Calculated properties

compound	space group	system	method	remark	result
amorphous HfO2 with 6.7 OH per nm²	-	pinacolborane adsorbed, 1.19 nm² cell	ωB97M-V//r2SCAN+rVV10	not checked against measurements; includes a surface proton's move; one patch of a glass that a learned potential made	ΔE<sub>ads</sub> for the molecularly adsorbed state (negative = stable) -1.58 eV
Ru(EtCp)(dmpd) adsorbed on Ru(0001) precovered with 1.3 dmpd per nm²	-	1.59 nm² cell, dmpd: 2,4-dimethylpentadienyl	r2SCAN+rVV10//rev-vdW-DF2	the same calculation in rev-vdW-DF2 missed its lab check on clean surfaces; it binds differently on the clean surface	adsorption energy penalty vs. the clean surface (positive = weaker binding) 0.45 eV
amorphous Al<sub>2</sub>O<sub>3</sub> with 7.2 OH/nm²	-	reaction C6H15OSi* + H* → C6H16OSi at a full inhibitor layer of butyl(dimethylamino)dimethylsilane (bound by SiMe2(nBu)(NMe2) + H* → SiC6H15* + C2H7N; 2.7 per nm²), 1.11 nm² cell	r2SCAN+rVV10	one patch of a glass that a learned potential made; the slab has a lower form	d<sub>TS</sub>(H–O) of the bond formed in the reaction 1.19 Å; O–H separation at the saddle point for the bond that breaks 1.25 Å; O–Al separation at the saddle point for the bond that breaks 1.93 Å; lower bound on the imaginary frequency of the transition state 871 cm^-1; ZPE contribution to the barrier height -0.11 eV
amorphous In-Zn oxide (In:Zn = 1:2)	-	Zn atom (neighbours O at 1.94, 1.99, 2.06 and 2.24 Å; H at 1.66 Å; nearest metal Zn at 2.76 Å; 1.66 Å from the defect) at interstitial H (charge 0; as H on metal; nearest metals Zn at 1.7 Å, Zn at 1.8 Å, In at 2.8 Å, Zn at 2.9 Å and Zn at 3.3 Å)	r²SCAN	a learned potential made the glass; the structure isn't a minimum in HSE06; this form is never the stable one in HSE06	l = 0 component of the spin population in the atom's PAW augmentation sphere -0.004 electrons; p-projected spin density integrated over the atomic PAW sphere 0.005 electrons; l = 2 spin population in the atom's PAW augmentation sphere 0.058 electrons
beta-Si<sub>3</sub>N<sub>4</sub>	-	Fe<sub>i</sub> defect, charge -2, spin 1, about Cs symmetry, nucleus: Si with 4 N at 1.71 to 1.79 Å and 1 Fe at 2.35 Å, 2.35 Å from the atom with the most spin	PBEsol on HSE06 geometries	-	Voronoi spin population of the atom -0.013 electrons
amorphous InGaZnO<sub>4</sub> with a low mass density of 5.24 g cm⁻³	-	random atom, defect-free	LAK ΔSCF on r2SCAN geometries	not checked against measurements; a learned potential made the glass	O 1s BE shift vs. the defect-free film's O mean (average of 64 sites) 0.03 eV; XPS binding-energy shift of O 1s from the oxygen average in the defect-free film (lowest value among 64 sites) -0.80 eV; O 1s BE shift vs. the defect-free film's O mean (highest of 64 sites) 0.85 eV; 1σ spread of the O 1s core-level binding-energy shift over 64 sites 0.41 eV; O 1s core-level binding energy shift relative to the O average in the defect-free film, averaged over the 6 sites bonded to 2 Ga and 1 Zn 0.20 eV; mean O 1s core-level binding-energy shift over the 3 sites bonded to 3 Ga (relative to the O mean in the defect-free film) 0.59 eV
TiN(001)/a-Al<sub>2</sub>O<sub>3</sub>/TiN(001) MIM structure with 5.2 added oxygen atoms per nm²	-	Ti atom (bonded to 4 N at 2.02 to 2.15 Å and 2 O at 2.03 to 2.22 Å; 2.2 Å from the defect's centre; in the electrode's outer plane) at an N vacancy (in the electrode's outer plane) in a stack	PBEsol ΔSCF on r2SCAN geometries	atoms' shifts narrowly missed their lab check; one small model of the interface; the stack has a lower, rebuilt form; includes a wider rearrangement of the stack; atoms move off their sites	Ti 2p core-level shift (CLS) referenced to the same atom in the defect-free cell -0.03 eV; Ti 2p initial-state shift referenced to the same atom without the defect 0.41 eV; final-state component of the Ti 2p CLS vs. the same atom in the defect-free cell -0.44 eV
clean GaAs(001)-(2×4)β2	-	neutral Al atom on Ga's site, 2.55 nm² cell	ωB97M-V//r2SCAN+rVV10	r2SCAN+rVV10 missed its lab check	segregation energy from the sixth atomic layer to the second atomic layer (a fourfold site) (negative if favourable) 0.02 eV; segregation energy from the sixth atomic layer to the second atomic layer (a threefold site) (negative if favourable) 0.26 eV; layer-6-to-layer-4 segregation energy, negative values favour segregation 0.01 eV
reaction SnCl(OH)<sub>3</sub>(g) + e⁻ → Sn(OH)<sub>3</sub>⁺(g) + Cl(g) + 2e⁻	-	-	CCSD(T)//ωB97X-D3(BJ)	not checked against measurements	thermochemical reaction threshold ΔE(0 K) 11.81 eV
a-InGaZnO (In:Ga:Zn = 2:1:3)	-	In atom (bonded to 6 O; to 5 O without the defect; 3.81 Å from the defect) at an O vacancy holding one H (charge -1; as H on metal; the missing O was bonded to 1 In, 2 Ga and 1 Zn; nearest metals Ga at 1.3 Å, In at 1.7 Å, Zn at 2.7 Å, Ga at 3.1 Å and Zn at 3.3 Å)	LAK on r2SCAN geometries	such values missed their lab check, which had only other elements; a learned potential made the glass; metals trap two of the electrons, and in HSE06 such forms are almost never as stable as charge +1	¹¹⁵In NQCC (C_Q) 170 MHz
tetragonal GeO<sub>2</sub>	-	As<sub>Ge</sub> defect, in its lowest form at each charge	DD-r2SCAN	not checked against measurements	lowest principal value of the defect elastic dipole, q = +1, Fermi energy at the valence-band maximum (expansion positive) -4.7 eV; P<sub>2</sub> (principal elastic dipole components ordered P<sub>1</sub> ≤ P<sub>2</sub> ≤ P<sub>3</sub>, positive = expansive), q = +1, E<sub>F</sub> = E<sub>VBM</sub> -2.7 eV; largest principal value of the elastic dipole tensor in charge state +1 with the Fermi level at the VBM (positive for lattice expansion) 2.1 eV
gaseous As(SiMe3)Cl2	-	name: dichloro(trimethylsilyl)arsine	binary-encounter-Bethe (BEB) theory on Hartree-Fock orbitals with an ωB97M-V threshold	not checked against measurements	ionization rate constant K<sub>iz</sub> for Maxwellian electrons at T<sub>e</sub> = 2 eV 5.6e-16 m³/s; ionization rate constant K<sub>iz</sub> for Maxwellian electrons at T<sub>e</sub> = 3 eV 4.4e-15 m³/s; ionization rate constant K<sub>iz</sub> for Maxwellian electrons at T<sub>e</sub> = 5 eV 2.9e-14 m³/s; ionization rate constant K<sub>iz</sub> for Maxwellian electrons at T<sub>e</sub> = 10 eV 1.5e-13 m³/s
ring cleavage of surface-bound cyclo[CCH(O)CHCCHCH] to give the open-chain species CHCCHCHCCHO* on W(110)	-	-	harmonic transition-state theory on RPBE//rev-vdW-DF2	-	lg(k<sub>fwd</sub>/s⁻¹) at 200 °C 10.8; lg(k<sub>fwd</sub>/s⁻¹) at 300 °C 11.3; lg(k<sub>fwd</sub>/s⁻¹) at 400 °C 11.7; log₁₀ of the backward rate constant k<sub>b</sub> (s⁻¹) at 300 °C -4.9
amorphous In-Ga-Zn oxide (In:Ga:Zn = 5:1:6)	-	Zn atom (bonded to 4 O at 1.87 to 2.11 Å), defect-free, quenched sample 3	r²SCAN	such values missed their lab check; a learned potential made the glass	electric quadrupole interaction constant C_Q(⁶⁷Zn) -20.6 MHz; quadrupolar asymmetry parameter η<sub>Q</sub> 0.61
GaAs	F-43m, No. 216	Ca substituting for Ga at the (111) coherent twin boundary, a rotation twin, charge -1, relative to its site in the bulk on the polar fault's lower-energy side	PBEsol on rescaled r2SCAN geometries (VASP)	not checked against measurements; uncertain by about 0.005 eV from the potential step across the fault	relative defect energy ΔE at a hexagonal (h) site 1.2 Å from the fault mid-plane towards the anion-polar face -0.070 eV; site energy at 2.0 Å from the fault center toward the cation face (cubic stacking) -0.095 eV
O_i defect in amorphous In-Zn oxide, cation ratio In:Zn = 5:1	-	charge 0, as a peroxide ion, with O bonded to In at 2.19 Å, In at 2.26 Å, In at 2.37 Å, and O bonded to In at 2.18 Å, Zn at 2.20 Å, In at 2.23 Å	r²SCAN	a learned potential made the glass	interatomic distance in the O–O bond 1.502 Å; ω<sub>max</sub> of the defect (harmonic, host fixed) 849 cm^-1; mean Bader charge on those oxygen atoms -0.72 e
the reactant complex of the gas-phase ligand exchange Ni(CH2CHCH2)Cp + AlH3 → NiH(CH2CHCH2) + AlH2Cp	-	singlet	ωB97X-D3(BJ)	-	d(Al–C) for the bond formed by the reaction 2.77 Å; Al–C Mayer BO (bond made in the reaction) 0.30
isolated neutral Sr–Nb atom pair	-	lowest electronic state found, relative to the separate atoms	scalar-relativistic ωB97M-V	not checked against measurements	two-body interaction energy at 1.3 Å separation 57.54 eV; two-body interaction energy at 1.4 Å separation 38.03 eV; two-body interaction energy at 1.5 Å separation 25.03 eV; two-body interaction energy at 1.6 Å separation 16.37 eV; two-body interaction energy at 1.8 Å separation 6.819 eV; two-body interaction energy at 2 Å separation 2.840 eV
CF<sub>3</sub>CHF⁻ + CHF<sub>2</sub>⁺ ion-pair channel of gas-phase CF<sub>3</sub>CHFCHF<sub>2</sub> under electron impact	-	parent molecule: 1,1,1,2,3,3-hexafluoropropane	B2GP-PLYP-D3(BJ)//ωB97X-D3(BJ)	not checked against measurements	thermochemical reaction threshold ΔE(0 K) 11.08 eV
the aqueous conversion of [MoO2(C6H4O2)(OH)(H2O)]⁻ (distorted octahedral, singlet, ligand bound by 2 phenolic O) to [MoO2(C6H4O2)(OH)]⁻ (square pyramidal, singlet, ligand bound by 2 phenolic O)	-	balanced by liquid water; ligand, in any protonation state: catecholate	r2SCAN-D4/SMD//B3LYP-D4 with no outer waters	not checked against measurements	change in standard Gibbs free energy at 25 °C -6.3 kJ/mol
V_O near the nitrided SiO<sub>2</sub>/polar-face 4H-SiC interface	-	3.9 Å into the amorphous SiO2 from interface 1, the Si face, (0001), of 4H-SiC against nitrided SiO2, at a site bonded to 2 Si, Fermi level at the VBM of 4H-SiC, against O2 molecules	r²SCAN	one site in one model; not converged with the cell's size; not checked against measurements	formation energy (q = +2) 6.31 eV
Bi at the coincidence boundary between Cu (111) and Ru (0001)	-	one solute atom per 0.72 nm², matched at 13:12 surface cells, rotated by 16.1°, Ru strained by -2.7% and -2.7%	r²SCAN	this method missed its lab check; an idealized interface, with no sites tried inside the Ru; the conductor would break within itself first	Rice-Wang change in work of separation per solute atom, solute on the Ru fracture surface (negative if embrittling) -2.98 eV; ΔW<sub>sep</sub> (solute on the Ru fracture surface) -0.66 J/m^2
Ir	Fm-3m, No. 225	ruthenium diffusing by the vacancy mechanism, on Ir's site, paired with a vacancy of Ir	RPBE on r2SCAN geometries	not checked against measurements	migration barrier in all three dimensions 2.58 eV; peak energy of the highest impurity–vacancy exchange step, measured from the most strongly bound impurity–vacancy pair 2.58 eV; vacancy–solute binding energy, positive for attraction -0.03 eV
(101) surface of α-cristobalite SiO<sub>2</sub> with a single-silanol density of 4.9 nm⁻²	-	O atom (in BCl3HHfO2; bonded to B and Hf; accepting an H bond from O) of the adsorbed product of the step B-O-H* + HfCl4 → B-O-HfCl3* + HCl (earlier: BCl3 binds at O-H and loses Cl as HCl, then H2O replaces the grafted group's Cl with OH, releasing HCl (twice)), coverage 0.61 per nm²	r2SCAN ΔSCF on r2SCAN+rVV10 geometries	not checked against measurements; the product may have lower forms	O 1s binding energy shift relative to O bonded to 2 H in gas-phase H<sub>2</sub>O -2.71 eV; O 1s BE shift, initial-state part (reference: O bonded to 2 H in gas-phase H<sub>2</sub>O) 0.20 eV; final-state contribution to the O 1s core-level shift relative to O bonded to 2 H in gas-phase H<sub>2</sub>O -2.91 eV
SiH<sub>4</sub>(ads) → SiH<sub>3</sub>(ads) + H(ads) on acetylacetonate-covered Rh(111) (1.3 ligands/nm²)	-	1.57 nm² cell, acac: acetylacetonate	harmonic transition-state theory on RPBE//rev-vdW-DF2	a bond is so stretched that an adsorbate may be little more than its pieces; an adsorbed state may be short-lived; the path may rise further; only an estimate, as no saddle converged; further bonds break past the saddle	log10 of the site-normalized backward rate constant in s⁻¹ at unit coverages, 300 °C -4.8
a-InGaZnO (In:Ga:Zn = 2:2:1)	-	O atom (bonded to 1 In, 1 Ga and 1 Zn; 2.09 Å from the defect) at interstitial H (charge -1; as a hydroxyl; nearest metals Ga at 2.7 Å, Zn at 2.7 Å, In at 2.9 Å, In at 2.9 Å and In at 3.1 Å)	r²SCAN	not checked against measurements; a learned potential made the glass; metals trap two of the electrons, and in HSE06 such forms are almost never as stable as charge +1; without the cell's charged background, about 0.2 eV higher per unit of positive charge; with the core hole its sign may differ	initial-state chemical shift of the O 1s binding energy from its mean in the defect-free film 0.23 eV; O 1s binding energy shift without final-state effects, relative to the same atom in the absence of the defect 0.27 eV
substitutional Ge at a lattice site 1.7 Å below the ferromagnetic Ni(100) surface	-	-	r2SCAN+rVV10 on rescaled rev-vdW-DF2 geometries	the same calculation in rev-vdW-DF2 missed its lab check on pure metals	E<sub>f</sub>(Ge_Ni) vs. solid Ge and FM bulk Ni -0.68 eV; energy of segregation from the corresponding site 5.2 Å deep to this site (negative if favorable) 0.15 eV
wurtzite BeO	P6<sub>3</sub>mc, No. 186	F<sub>i</sub> defect, with the pure elements as reservoirs	rev-vdW-DF2 with HSE06 band edges	a lower state may be missing; not checked against measurements	formation energy ΔE<sub>f</sub> with the Fermi level at the center of the bandgap 2.15 eV; lowest-formation-energy charge state at midgap -1 e
Ga<sub>2</sub>Se<sub>3</sub> monolayer in the α-In<sub>2</sub>Se<sub>3</sub> structural family	-	at +2% biaxial strain, in a form with sixfold metals and the middle anion centred (AbCaB), on the polar form's lattice	GGA-PBEsol	not checked against measurements	total energy minus that of the polar structure 441.48 meV per 5-atom cell
the reactant complex of the gas-phase protolysis IrCl3 + CH3OH → Ir(CH3O)Cl2 + HCl	-	triplet	PBE0-D3(BJ)//ωB97X-D3(BJ)	not checked against measurements; strong spin-orbit coupling is left out	enthalpy relative to the separated reactants at 298 K -118.1 kJ/mol
monoclinic (P21/c) ZrO2 with In on 6.25% of the cation sites and compensating vacancies on 1.56% of the O sites	-	clamped to the polar phase's (111) plane at +2% biaxial strain, in its own lowest orientation, one quasi-random Zr30In2O63 cell	r²SCAN	not checked against measurements	computed band gap (counting any defect levels) 3.8 eV
H⁺ fragment ion production via e⁻ + ReO<sub>2</sub>H → ReO<sub>2</sub> + H⁺ + 2e⁻ in the gas phase	-	-	ωB97M-V//ωB97X-D3(BJ)	not checked against measurements; a ground state's spin is unsure	thermochemical reaction threshold ΔE(0 K) 16.78 eV